When N2 on S's site in free-standing monolayer 2H-MoS2 is calculated with rev-vdW-DF2 (remark: the same atoms are lower as another defect; a lower bound, as the guest's own compounds aren't counted; not checked against measurements), the formation energy when neutral (Mo-rich, with N from N2 gas) is 1.88 eV and the formation energy when neutral (S-rich, with N from N2 gas) is 3.22 eV.

When Ti on W's site in free-standing monolayer 2H-WS2 is calculated with r2SCAN+rVV10 (remark: not checked against measurements), the formation energy when neutral (from hcp Ti and bcc W) is -0.48 eV.

When interstitial Ti inside the layer in free-standing monolayer 2H-WSe2 is calculated with r2SCAN+rVV10 (remark: the same atoms are lower as another defect; not checked against measurements), the formation energy when neutral (from hcp Ti) is 3.12 eV.

When free-standing 2H-MoSe2 monolayer with an adsorbed Se atom is calculated with r2SCAN+rVV10 (remark: not checked against measurements), the formation energy when neutral (from solid Se) is 1.31 eV, the formation energy when neutral (Mo-rich) is 2.33 eV and the formation energy when neutral (Se-rich) is 1.31 eV.

When substitutional P on the Se site in freestanding InSe monolayer is calculated with r2SCAN+rVV10 (remark: a lower bound, as the guest's own compounds aren't counted; not checked against measurements), the formation energy when neutral (In-rich, with P from black P) is 0.81 eV and the formation energy when neutral (Se-rich, with P from black P) is 2.01 eV.